Calculated properties

Q: What does RPBE + harmonic transition-state theory on rescaled rev-vdW-DF2 geometries and vibrations give for migration of atomic sulfur into the Al-terminated (001) face of θ-phase CuAl2 (1.4 S atoms/nm², from its most stable site on the surface to that 2.15 to 5 Å deep) (remark: not checked against measurements; rough, as the saddle is mainly a motion of other atoms)?
A: The log10 of the rate constant in s⁻¹ (200 °C) is -26.9, the log10 of the rate constant in s⁻¹ (300 °C) is -20.0 and the log10 of the rate constant in s⁻¹ (400 °C) is -15.1.

Q: What does BEEF-vdW + harmonic transition-state theory on rescaled rev-vdW-DF2 geometries and vibrations give for hydrogen in-diffusion at Ru(0001) (the most weakly bound atom of an adsorbed layer of 15.7 H atoms/nm² (9 per cell), with the others left on the surface, from its most stable site on the surface to that up to 2.15 Å deep, no tunneling) (remark: not checked against measurements)?
A: The log10 of the rate constant in s⁻¹ (200 °C) is 3.0, the log10 of the rate constant in s⁻¹ (300 °C) is 4.8 and the log10 of the rate constant in s⁻¹ (400 °C) is 6.0.

Q: What does transition-state theory on r2SCAN+rVV10 give for the reaction Si-N + H2S → Si-SH + H-N of one molecule with one Si-N bond in Si36N22C28H54 model of a-SiCN:H at 39 at% H (local geometry of one site picked for a low-energy final state: 1.79 Å bond from the attacked Si (4 N ligands) to the leaving N (bound to 3 Si, angles to the bond 112° and 127°)) (remark: not checked against measurements; the glass is a bond-switching model; may be several orders of magnitude too high; no tunnelling or back reaction)?
A: The log10 of the rate constant in s⁻¹ (once the molecule is beside the bond, 25 °C) is -62.7 and the log10 of the rate per bond in s⁻¹ (in equilibrium with the gas at 1 bar, 25 °C) is -63.4.

Task: estimate the RPBE + harmonic transition-state theory on rescaled rev-vdW-DF2 geometries and vibrations result for inward diffusion of N at the Mo(111) surface (1.9 N atoms/nm², from its most stable site up to 2.15 Å deep to that 2.15 to 4.3 Å deep).
Answer: log10 of the rate constant in s⁻¹ (200 °C) 2.0, log10 of the rate constant in s⁻¹ (300 °C) 3.9 and log10 of the rate constant in s⁻¹ (400 °C) 5.3